Within r²SCAN, a dilute Y solute in In1 N1 Ti2 in P63/mmc is found to have a solution enthalpy ΔH_sol of yttrium of 0.09 eV, an enthalpy of dissolution per Y atom at saturation of 1.50 eV and a lattice volume change per dissolved yttrium atom of 12.2 Å3.
Within r²SCAN, a dilute Y solute in C1 Zr3 in R-3m is found to have a solution enthalpy ΔH_sol of yttrium of 0.26 eV, an enthalpy of dissolution per Y atom at saturation of 0.26 eV and a lattice volume change per dissolved yttrium atom of 6.1 Å3.
A dilute Y solute in N4 Sc1 Ti3 in Cmmm was studied in r²SCAN, where its solution enthalpy ΔH_sol of yttrium equals -1.85 eV, its enthalpy of dissolution per Y atom at saturation equals 1.04 eV and its lattice volume change per dissolved yttrium atom equals 9.6 Å3.
A dilute Y solute in Hf4 N4 Ta1 in I4/m was studied in r²SCAN, where its solution enthalpy ΔH_sol of yttrium equals -0.19 eV, its enthalpy of dissolution per Y atom at saturation equals 0.72 eV and its lattice volume change per dissolved yttrium atom equals 4.5 Å3.
A dilute Y solute in ordered Hf0.8Zr0.2C in I4/m was studied in r²SCAN, where its solution enthalpy ΔH_sol of yttrium equals -0.06 eV, its enthalpy of dissolution per Y atom at saturation equals 0.86 eV and its lattice volume change per dissolved yttrium atom equals 6.1 Å3.
A dilute Y solute in C3 Hf2 Mo1 in P-3m1 was studied in r²SCAN, where its solution enthalpy ΔH_sol of yttrium equals -0.55 eV, its enthalpy of dissolution per Y atom at saturation equals 0.69 eV and its lattice volume change per dissolved yttrium atom equals 5.9 Å3.
A dilute Y solute in Hf3 N4 Sc2 in P-3m1 was studied in r²SCAN, where its solution enthalpy ΔH_sol of yttrium equals 0.20 eV, its enthalpy of dissolution per Y atom at saturation equals 0.32 eV and its lattice volume change per dissolved yttrium atom equals 6.0 Å3.
A dilute Y solute in HfTi5N5 in C2/m was studied in r²SCAN, where its solution enthalpy ΔH_sol of yttrium equals 0.54 eV, its enthalpy of dissolution per Y atom at saturation equals 1.24 eV and its lattice volume change per dissolved yttrium atom equals 8.9 Å3.
Within r²SCAN, a dilute Y solute in C2 Ti2 Zr1 in R-3m is found to have a solution enthalpy ΔH_sol of yttrium of 0.76 eV, an enthalpy of dissolution per Y atom at saturation of 0.76 eV and a lattice volume change per dissolved yttrium atom of 9.1 Å3.
Within r²SCAN, a dilute Y solute in Ti3SiN in Cmcm is found to have a solution enthalpy ΔH_sol of yttrium of 1.07 eV, an enthalpy of dissolution per Y atom at saturation of 1.79 eV and a lattice volume change per dissolved yttrium atom of 11.6 Å3.
Within r²SCAN, a dilute Y solute in C1 Hf6 N5 in C2/m is found to have a solution enthalpy ΔH_sol of yttrium of -1.93 eV, an enthalpy of dissolution per Y atom at saturation of 0.39 eV and a lattice volume change per dissolved yttrium atom of 4.8 Å3.
A dilute Y solute in Ta4AlC3 in P63/mmc was studied in r²SCAN, where its solution enthalpy ΔH_sol of yttrium equals -0.82 eV, its enthalpy of dissolution per Y atom at saturation equals 0.61 eV and its lattice volume change per dissolved yttrium atom equals 6.5 Å3.
Within r²SCAN, a dilute Y solute in C1 Ga1 Ta3 in Cmcm is found to have a solution enthalpy ΔH_sol of yttrium of 0.59 eV, an enthalpy of dissolution per Y atom at saturation of 2.45 eV and a lattice volume change per dissolved yttrium atom of 8.7 Å3.